r²SCAN run on In3Al3PAs5 [R3, #146], neutral V_In, 24-atom simulation cell (remark: doubtful) finished: net magnetic moment of the simulation cell (spin only) = 1.002 μ_B
r²SCAN+SOC run on La3Pt4Ge4 [Immm], neutral La vacancy (12-fold site), 33-atom cell finished: DOS within ~0.4 eV of E_F = 0.618 states/eV per atom
HSE03 run on InGaSe3 [C2/m], sheet, 1 layer finished: IP = 6.7 eV
GGA-PBEsol run on RhCo3 [P4/mmm, #123], (110) facet, d_slab = 3.6 Å finished: DOS within ~0.2 eV of E_F = 1.411 states/eV per atom, spin polarization near the Fermi level = -43.26 %, maximum local spin moment = 1.832 μ_B
r²SCAN+SOC run on Ca2PtNiN [P4/mmm, #123], Pd_Pt, 1 out of 6 finished: DOS within ~0.4 eV of E_F = 0.379 states/eV per atom
PET-OMat-S (machine-learned potential) run on FeCoPt4Ni4 [P4mm, #99] (remark: without LO-TO splitting) finished: highest Γ-point phonon frequency = 260 cm-1
MACE-MPA-0 (machine-learned potential) run on CdZn5S5Se [R3, #146], neutral O_i, 24-atom cell, μ_i = μ_i(pure element) finished: E_f = -0.3 eV
MVS run on TiMnRuSn [F-43m], (110) surface, 4.3 Å film (remark: doubtful) finished: work function Φ = 4.2 eV
LDA run on anti-ThCr2Si2-type La2BiO2, Ti_La, 1 out of 10 finished: ΔE_sub = 2.1 eV
r²SCAN run on LaPtGe3 [P2/m], Al substituting for Ge (site 2 of 3), 8.33% Al finished: cell parameter a = 4.336 Å, unit cell dimension b = 4.297 Å, unit cell dimension c = 11.49 Å, mean dopant–neighbour distance over the 5 closest atoms = 2.640 Å, lattice volume change on a per-atom basis = 0.034 %
r²SCAN+SOC run on Nb6Mo5Cu [Immm, #71], (001) facet, d_slab = 20.2 Å finished: DOS within ~0.2 eV of E_F = 0.783 states/eV per atom
HSE run on Sr6Rh2Ag [P-31m, #162] (remark: doubtful: it includes the strain energy of another functional's geometry) finished: ΔE_f = -0.2 eV per atom
r²SCAN+rVV10 run on NiCu4 [I4/m, #87], (110) facet, d_slab = 4.0 Å finished: specific surface energy = 2.3 J m⁻²
r²SCAN run on Zr4AsSeS4 [Cm, #8] finished: density = 4.903 g/cm^3, average nearest-neighbor distance = 2.584 Å, cell parameter a = 16.10 Å, unit cell dimension b = 3.724 Å, unit cell dimension c = 7.489 Å, β angle of the conventional unit cell = 102.5 °
HISS run on zinc-blende indium arsenide [F-43m, #216] finished: calculated max. energy gap near E_F = 0.907 eV, calculated HOMO-LUMO gap = 0.907 eV; vs expt.: band gap 0.36 eV (sphalerite, at Γ)
BEEF-vdW run on Ru3Co2Ni2 [R-3m], (0001) surface, 14.3 Å film finished: DOS within ~0.2 eV of E_F = 1.590 states/eV per atom, spin polarization near the Fermi level = -3.03 %, maximum local spin moment = 1.351 μ_B